Simulation summary

[HSE06 hybrid DFT] tetragonal SrTiO3 (I4/mcm), Co on Ti's site, charge +1, spin 1, about C1 symmetry, nucleus: O with 1 Co at 1.85 Å, 1 Ti at 2.14 Å and 4 Sr at 2.69 to 2.76 Å, 1.85 Å from the atom with the most spin (remark: a lower, rearranged state exists; some of the distortion may be the host's own): principal ¹⁷O hyperfine value (smallest in size) = -12.7 MHz, principal ¹⁷O hyperfine value (middle in size) = -19.4 MHz, principal ¹⁷O hyperfine value (largest in size) = 21.4 MHz, core-polarization part of the isotropic ¹⁷O hyperfine coupling = -9.50 MHz
[HSE06 hybrid DFT] corundum (Al2O3), aluminum-site osmium (Os(Al)), charge +1, spin 1, about C1 symmetry, nucleus: O with 3 Al at 1.85 to 2.00 Å and 1 Os at 1.98 Å, 1.98 Å from the atom with the most spin (remark: not fully relaxed): principal ¹⁷O hyperfine value (smallest in size) = 2.48 MHz, principal ¹⁷O hyperfine value (middle in size) = 4.11 MHz, principal ¹⁷O hyperfine value (largest in size) = -13.8 MHz, core-polarization part of the isotropic ¹⁷O hyperfine coupling = 3.68 MHz
[HSE06 hybrid DFT] baddeleyite (O2Zr), niobium–germanium defect pair (Nb(Zr)–Ge(Zr)), charge -2, spin 1/2, about C1 symmetry, nucleus: O with 1 Ge at 1.98 Å, 1 Nb at 2.00 Å and 1 Zr at 2.05 Å, 2.0 Å from the atom with the most spin: principal ¹⁷O hyperfine value (smallest in size) = 0.28 MHz, principal ¹⁷O hyperfine value (middle in size) = 3.82 MHz, principal ¹⁷O hyperfine value (largest in size) = 4.59 MHz, core-polarization part of the isotropic ¹⁷O hyperfine coupling = -1.20 MHz
[HSE06 hybrid DFT] MgO (Fm-3m), Sc on Mg's site next to Ti on Mg's site, charge 0, spin 3/2, about C2v symmetry, nucleus: O with 5 Mg at 2.09 to 2.12 Å and 1 Sc at 2.22 Å, 4.59 Å from the atom with the most spin, mean of 2 alike: principal ¹⁷O hyperfine value (smallest in size) = 0.43 MHz, principal ¹⁷O hyperfine value (middle in size) = 0.49 MHz, principal ¹⁷O hyperfine value (largest in size) = -0.58 MHz, core-polarization part of the isotropic ¹⁷O hyperfine coupling = 0.22 MHz